Calculated properties

r2SCAN+rVV10 gives a Hf atom (in Cl3Hf; bonded to 3 Cl, and to 2 O of the surface) of the adsorbed product of the step HfCl4 → HfCl3* + Cl* on bare monoclinic HfO2(-111) (coverage 0.76 per nm²) (remark: the product may have lower forms) a min. Hf-Cl bond distance of 2.31 Å, a largest bond length d(Hf–Cl) of 2.53 Å, a closest Hf–O contact distance to the surface of 1.95 Å, a d_max(Hf–O) to the surface of 2.04 Å and a height h above the top non-H atom of the adsorbate-free slab of 1.3 Å.

r2SCAN+rVV10 gives a Hf atom (in Cl3Hf; bonded to 3 Cl, and to 2 O of the surface) of the adsorbed product of the step O-H* + HfCl4 → O-HfCl3* + HCl on a-InGaZnO4 (6.9 OH/nm²) (coverage 0.86 × 10¹⁴ cm⁻²) (remark: one small patch, and a learned potential made the glass; the surface is metastable, as it has a lower form; the product may have lower forms) a min. Hf-Cl bond distance of 2.37 Å, a largest bond length d(Hf–Cl) of 2.54 Å, a closest Hf–O contact distance to the surface of 1.86 Å, a d_max(Hf–O) to the surface of 2.13 Å and a height h above the top non-H atom of the adsorbate-free slab of 0.7 Å.

r2SCAN+rVV10 predicts that a Hf atom (bonded to 4 Cl, and to O of the surface) of intact adsorbed HfCl4 on dehydrated amorphous SiO2 with strained, exposed Si sites and 1.4 free OH/nm² (coverage 0.69 × 10¹⁴ cm⁻²) (remark: one small patch, and a learned potential made the glass; the surface is metastable, as it has a lower form; at best metastable, as a reacted form is lower) has a min. Hf-Cl bond distance of 2.31 Å, a largest bond length d(Hf–Cl) of 2.36 Å, an adsorbate–surface Hf–O bond length of 2.30 Å and a height h above the top non-H atom of the adsorbate-free slab of 0.5 Å.

r2SCAN+rVV10 predicts that a Hf atom (bonded to 4 Cl, and to 4 Cu of the surface) of intact adsorbed HfCl4 on adsorbate-free Cu(111) (coverage 1.14 × 10¹⁴ cm⁻²) has a min. Hf-Cl bond distance of 2.33 Å, a largest bond length d(Hf–Cl) of 2.48 Å, a closest Hf–Cu contact distance to the surface of 2.50 Å, a d_max(Hf–Cu) to the surface of 3.22 Å and a height h above the top non-H atom of the adsorbate-free slab of 2.3 Å.

r2SCAN+rVV10 predicts that a Hf atom (in Cl2Hf; bonded to 2 Cl, and to 4 O of the surface) of the adsorbed product of the step HfCl3* → HfCl2* + Cl* (earlier: HfCl4 dissociates at its bond to Cl) on Al2O3(0001) (α phase, clean surface) (coverage 0.73 × 10¹⁴ cm⁻²) (remark: the product may have lower forms) has a min. Hf-Cl bond distance of 2.52 Å, a largest bond length d(Hf–Cl) of 2.56 Å, a closest Hf–O contact distance to the surface of 1.91 Å, a d_max(Hf–O) to the surface of 2.22 Å and a height h above the top non-H atom of the adsorbate-free slab of 1.4 Å.

r2SCAN+rVV10 gives a Hf atom (in Cl3Hf; bonded to 3 Cl, and to 3 O of the surface) of the adsorbed product of the step O-H* + HfCl4 → O-HfCl3* + HCl on β-phase Ga2O3 (010) facet with a hydroxyl layer of 5.8 terminally bound and 5.8 bridge-bonded OH per nm² (coverage 0.73 × 10¹⁴ cm⁻²) (remark: the product may have lower forms) a min. Hf-Cl bond distance of 2.38 Å, a largest bond length d(Hf–Cl) of 2.44 Å, a closest Hf–O contact distance to the surface of 2.04 Å, a d_max(Hf–O) to the surface of 2.19 Å and a height h above the top non-H atom of the adsorbate-free slab of 0.3 Å.

r2SCAN+rVV10 predicts that a Hf atom (in Cl3Hf; bonded to 3 Cl, and to 2 N of the surface) of the adsorbed product of the step N-H* + HfCl4 → N-HfCl3* + HCl on (2×1)-reconstructed Si(100) surface with one Si–NH2 and one Si–H per dimer, all Si–NH2 on the same side of the row (coverage 0.85 × 10¹⁴ cm⁻²) (remark: the product may have lower forms) has a min. Hf-Cl bond distance of 2.33 Å, a largest bond length d(Hf–Cl) of 2.41 Å, a closest Hf–N contact distance to the surface of 2.00 Å, a d_max(Hf–N) to the surface of 2.35 Å and a height h above the top non-H atom of the adsorbate-free slab of 1.0 Å.

r2SCAN+rVV10 gives a Hf atom (bonded to 4 Cl, and to 4 Mo of the surface) of intact adsorbed HfCl4 on bare Mo(110) (coverage 0.89 per nm²) a min. Hf-Cl bond distance of 2.47 Å, a largest bond length d(Hf–Cl) of 2.69 Å, a closest Hf–Mo contact distance to the surface of 2.73 Å, a d_max(Hf–Mo) to the surface of 3.10 Å and a height h above the top non-H atom of the adsorbate-free slab of 2.3 Å.

r2SCAN+rVV10 predicts that a Hf atom (in Cl3Hf; bonded to 3 Cl, and to 2 N of the surface) of the adsorbed product of the step N-H* + HfCl4 → N-HfCl3* + HCl on (10-10)-oriented AlN whose outermost Al atoms each carry one NH2 and whose outermost N atoms each carry one H (coverage 1.08 × 10¹⁴ cm⁻²) (remark: the product may have lower forms) has a min. Hf-Cl bond distance of 2.36 Å, a largest bond length d(Hf–Cl) of 2.44 Å, a closest Hf–N contact distance to the surface of 1.95 Å, a d_max(Hf–N) to the surface of 2.33 Å and a height h above the top non-H atom of the adsorbate-free slab of 1.4 Å.

r2SCAN+rVV10 gives a Hf atom (in Cl3Hf; bonded to 3 Cl, and to 3 O of the surface) of the adsorbed product of the step O-H* + HfCl4 → O-HfCl3* + HCl on (111)-oriented TiN with O on every N site of the next growth layer and H attached to one of every three such O atoms (coverage 1.08 × 10¹⁴ cm⁻²) (remark: an idealized termination; the product may have lower forms) a min. Hf-Cl bond distance of 2.34 Å, a largest bond length d(Hf–Cl) of 2.42 Å, a closest Hf–O contact distance to the surface of 2.18 Å, a d_max(Hf–O) to the surface of 2.24 Å and a height h above the top non-H atom of the adsorbate-free slab of 1.5 Å.

r2SCAN+rVV10 predicts that a Hf atom (bonded to 4 Cl, and to 2 Si and 2 Ti of the surface) of intact adsorbed HfCl4 on clean C54-TiSi2(001) (coverage 0.64 × 10¹⁴ cm⁻²) (remark: the thin slab distorts; the surface is metastable, as it has a lower form; partly dissociated, with a bond stretched by over 18%) has a min. Hf-Cl bond distance of 2.38 Å, a largest bond length d(Hf–Cl) of 2.74 Å, a closest Hf–Si contact distance to the surface of 2.61 Å, a d_max(Hf–Si) to the surface of 2.63 Å, an adsorbate–surface Hf–Ti bond length of 3.19 Å and a height h above the top non-H atom of the adsorbate-free slab of 2.2 Å.

r2SCAN+rVV10 gives a Hf atom (bonded to 4 Cl, and to 3 O of the surface) of intact adsorbed HfCl4 on hydroxylated MgO(111), with 13.1 bridging OH per nm² (coverage 1.09 per nm²) a min. Hf-Cl bond distance of 2.44 Å, a largest bond length d(Hf–Cl) of 2.52 Å, a closest Hf–O contact distance to the surface of 2.21 Å, a d_max(Hf–O) to the surface of 2.27 Å and a height h above the top non-H atom of the adsorbate-free slab of 1.8 Å.